DFT results

| compound | case | method | Ta-Cl bond length (avg.) [Å] | Ta-N bond length (avg.) [Å] | minimum intermolecular Cl–H distance [Å] | shortest nonbonded H...H distance between molecules [Å] | minimum intermolecular C–H distance [Å] |
|---|---|---|---|---|---|---|---|
| solid Ta(C5H15N2Si)2Cl3 (C5H15N2Si has SMILES CN(C)[N-][Si](C)(C)C) | molecular crystal in the P21/c structure, primitive cell of 8 formula units | rev-vdW-DF2 | 2.439 | 2.104 | 2.76 | 2.15 | 2.84 |